First-principles data

C11H13N3O3 (P-1, triclinic) by r2SCAN+rVV10 -> carbon 2p occupation number per atom 2.8, C 2p-band center vs. VBM (occupied states) -4.36 eV, hydrogen 1s occupation number per atom 0.6, H 1s-band center vs. VBM (occupied states) -5.17 eV, oxygen 2p occupation number per atom 4.8, O 2p-band center vs. VBM (occupied states) -3.52 eV
Sn2AlCa (I4/mmm, tetragonal) by DFT (r2SCAN) -> aluminum 3p occupation number per atom 2.0, mean energy of the filled aluminum 3p states measured from the Fermi level -4.43 eV, tin 5s occupation number per atom 1.5, mean energy of the filled tin 5s states measured from the Fermi level -7.02 eV, tin 5p occupation number per atom 3.1, mean energy of the filled tin 5p states measured from the Fermi level -2.45 eV
ZnNiP2O7 (P-1) by r2SCAN+U -> zinc 3d occupation number per atom 10, Zn 3d-band center vs. VBM (occupied states) -3.93 eV, nickel 3d occupation number per atom 8.2, Ni 3d-band center vs. VBM (occupied states) -2.49 eV, phosphorus 3p occupation number per atom 1.1, P 3p-band center vs. VBM (occupied states) -5.78 eV
WNiSrBaO6 (F-43m, cubic) by r2SCAN+U -> oxygen 2p occupation number per atom 5.1, O 2p-band center vs. VBM (occupied states) -2.12 eV
IrSrBaGe (R3m, rhombohedral) by r2SCAN+rVV10 -> germanium 4p occupation number per atom 3.3, mean energy of the filled germanium 4p states measured from the Fermi level -3.02 eV
ZrHfSr2As4 (P2/m, monoclinic) by DFT (r2SCAN) -> hafnium 5d occupation number per atom 2.7, zirconium 4d occupation number per atom 2.7, arsenic 4s occupation number per atom 1.6, mean energy of the filled arsenic 4s states measured from the Fermi level -10.48 eV, arsenic 4p occupation number per atom 4.3, mean energy of the filled arsenic 4p states measured from the Fermi level -2.41 eV
ZrCeSr2O6 (P21/c, monoclinic) by DFT (r2SCAN) -> cerium 5d occupation number per atom 1.5, Ce 5d-band center vs. VBM (occupied states) -2.21 eV, cerium 4f occupation number per atom 0.9, Ce 4f-band center vs. VBM (occupied states) -0.85 eV, zirconium 4d occupation number per atom 1.8, Zr 4d-band center vs. VBM (occupied states) -2.37 eV
BiIn5 (Cmmm, orthorhombic) by DFT (r2SCAN) -> bismuth 6p occupation number per atom 3.0, mean energy of the filled bismuth 6p states measured from the Fermi level -2.77 eV
C11H9ClN4O4 (P-1) by r2SCAN+rVV10 -> carbon 2p occupation number per atom 2.5, C 2p-band center vs. VBM (occupied states) -4.97 eV, hydrogen 1s occupation number per atom 0.6, H 1s-band center vs. VBM (occupied states) -6.32 eV, oxygen 2p occupation number per atom 4.5, O 2p-band center vs. VBM (occupied states) -2.95 eV
Pd4YSr2Sb3 (P-4m2, tetragonal) by DFT (r2SCAN) -> yttrium 4d occupation number per atom 2.1, mean energy of the filled yttrium 4d states measured from the Fermi level -2.69 eV, palladium 4d occupation number per atom 9.4, mean energy of the filled palladium 4d states measured from the Fermi level -3.24 eV, antimony 5s occupation number per atom 1.6, mean energy of the filled antimony 5s states measured from the Fermi level -9.88 eV
Sn2AuAg (R3m, rhombohedral) by DFT (r2SCAN) -> tin 5p occupation number per atom 2.7, mean energy of the filled tin 5p states measured from the Fermi level -3.27 eV
RhSc3O (Cmcm, orthorhombic) by DFT (r2SCAN) -> scandium 3d occupation number per atom 1.7, mean energy of the filled scandium 3d states measured from the Fermi level -2.12 eV, rhodium 4d occupation number per atom 8.4, mean energy of the filled rhodium 4d states measured from the Fermi level -2.92 eV, oxygen 2p occupation number per atom 5.0, mean energy of the filled oxygen 2p states measured from the Fermi level -6.38 eV
MoTa2Si6 (C222, orthorhombic) by DFT (r2SCAN) -> tantalum 5d occupation number per atom 4.5, mean energy of the filled tantalum 5d states measured from the Fermi level -3.22 eV, molybdenum 4d occupation number per atom 5.6, mean energy of the filled molybdenum 4d states measured from the Fermi level -3.19 eV, silicon 3p occupation number per atom 2.7, mean energy of the filled silicon 3p states measured from the Fermi level -4.80 eV
Sn7Ru2Ba3 (Cmmm, orthorhombic) by DFT (r2SCAN) -> tin 5p occupation number per atom 2.8, mean energy of the filled tin 5p states measured from the Fermi level -2.18 eV
BaNa2Cs2F7 (C2/m, monoclinic) by DFT (r2SCAN) -> cesium 5p occupation number per atom 5.9, mean energy of the filled cesium 5p states measured from the Fermi level -5.12 eV, barium 5p occupation number per atom 5.9, mean energy of the filled barium 5p states measured from the Fermi level -9.08 eV, fluorine 2p occupation number per atom 5.7, mean energy of the filled fluorine 2p states measured from the Fermi level -1.27 eV
SnEr3K3S8 (R-3m, rhombohedral) by r2SCAN+rVV10 -> sulfur 3p occupation number per atom 4.9, S 3p-band center vs. VBM (occupied states) -1.55 eV
La3YBi3 (P213) by r2SCAN+rVV10 -> bismuth 6s occupation number per atom 1.6, mean energy of the filled bismuth 6s states measured from the Fermi level -11.06 eV, bismuth 6p occupation number per atom 3.6, mean energy of the filled bismuth 6p states measured from the Fermi level -2.64 eV
NiTi2Si2 (C2/m, monoclinic) by DFT (r2SCAN) -> titanium 3d occupation number per atom 3.0, mean energy of the filled titanium 3d states measured from the Fermi level -1.90 eV, nickel 3d occupation number per atom 8.9, mean energy of the filled nickel 3d states measured from the Fermi level -2.74 eV, silicon 3p occupation number per atom 3.2, mean energy of the filled silicon 3p states measured from the Fermi level -3.83 eV
TiBa2Se5 (P21/c, monoclinic) by r2SCAN+rVV10 -> barium 5p occupation number per atom 6.0, Ba 5p-band center vs. VBM (occupied states) -12.31 eV, titanium 3d occupation number per atom 2.7, Ti 3d-band center vs. VBM (occupied states) -1.96 eV, selenium 4p occupation number per atom 4.8, Se 4p-band center vs. VBM (occupied states) -1.90 eV
Ac5Am (Cmmm) by DFT (r2SCAN) -> actinium 6d occupation number per atom 2.2, mean energy of the filled actinium 6d states measured from the Fermi level -1.08 eV, actinium 5f occupation number per atom 0.2, mean energy of the filled actinium 5f states measured from the Fermi level -0.80 eV, americium 6d occupation number per atom 1.8, mean energy of the filled americium 6d states measured from the Fermi level -1.12 eV
NiErB4 (Pbam, orthorhombic) by DFT (r2SCAN) -> erbium 5d occupation number per atom 2.1, mean energy of the filled erbium 5d states measured from the Fermi level -4.52 eV, nickel 3d occupation number per atom 8.6, mean energy of the filled nickel 3d states measured from the Fermi level -2.87 eV, boron 2p occupation number per atom 2.5, mean energy of the filled boron 2p states measured from the Fermi level -4.74 eV
Ga9Ir3Ca2 (C2/c, monoclinic) by DFT (r2SCAN) -> iridium 5d occupation number per atom 8.1, mean energy of the filled iridium 5d states measured from the Fermi level -3.00 eV, gallium 4s occupation number per atom 1.1, mean energy of the filled gallium 4s states measured from the Fermi level -6.76 eV, gallium 4p occupation number per atom 2.2, mean energy of the filled gallium 4p states measured from the Fermi level -3.80 eV
Sn6ScPu (P4/mmm, tetragonal) by DFT (r2SCAN) -> tin 5s occupation number per atom 1.5, mean energy of the filled tin 5s states measured from the Fermi level -7.14 eV, tin 5p occupation number per atom 2.5, mean energy of the filled tin 5p states measured from the Fermi level -3.34 eV
NaSr2IrO6 (P21/c) by DFT (r2SCAN) -> iridium 5d occupation number per atom 5.8, Ir 5d-band center vs. VBM (occupied states) -5.75 eV, oxygen 2p occupation number per atom 5.0, O 2p-band center vs. VBM (occupied states) -2.50 eV
AlLiNaF5 (C2/c, monoclinic) by DFT (r2SCAN) -> aluminum 3p occupation number per atom 0.5, Al 3p-band center vs. VBM (occupied states) -3.03 eV, fluorine 2p occupation number per atom 5.7, F 2p-band center vs. VBM (occupied states) -1.57 eV
SrH2Cl2 (C2/m, monoclinic) by r2SCAN+rVV10 -> hydrogen 1s occupation number per atom 1.0, H 1s-band center vs. VBM (occupied states) -3.04 eV, chlorine 3p occupation number per atom 5.8, Cl 3p-band center vs. VBM (occupied states) -0.80 eV
Sr2LaPt4Ga3 (P-4m2) by DFT (r2SCAN) -> gallium 4s occupation number per atom 1.3, mean energy of the filled gallium 4s states measured from the Fermi level -6.60 eV, gallium 4p occupation number per atom 2.3, mean energy of the filled gallium 4p states measured from the Fermi level -2.98 eV
Bi4SnSc5 (I4/m, tetragonal) by r2SCAN+rVV10 -> bismuth 6s occupation number per atom 1.7, mean energy of the filled bismuth 6s states measured from the Fermi level -10.68 eV, bismuth 6p occupation number per atom 3.9, mean energy of the filled bismuth 6p states measured from the Fermi level -2.15 eV
Bi2Sr6AsN (P21/c, monoclinic) by r2SCAN+rVV10 -> arsenic 4p occupation number per atom 5.0, As 4p-band center vs. VBM (occupied states) -1.02 eV, nitrogen 2p occupation number per atom 4.9, N 2p-band center vs. VBM (occupied states) -1.26 eV
kieserite-type CoSO4·H2O by r2SCAN+U -> oxygen 2p occupation number per atom 5.0, O 2p-band center vs. VBM (occupied states) -3.92 eV
IrRhVMg (P4mm, tetragonal) by DFT (r2SCAN) -> vanadium 3d occupation number per atom 3.8, mean energy of the filled vanadium 3d states measured from the Fermi level -2.70 eV, rhodium 4d occupation number per atom 8.5, mean energy of the filled rhodium 4d states measured from the Fermi level -2.89 eV, iridium 5d occupation number per atom 8.2, mean energy of the filled iridium 5d states measured from the Fermi level -3.30 eV
NbTiYO6 (P21/c, monoclinic) by DFT (r2SCAN) -> oxygen 2p occupation number per atom 4.9, O 2p-band center vs. VBM (occupied states) -2.06 eV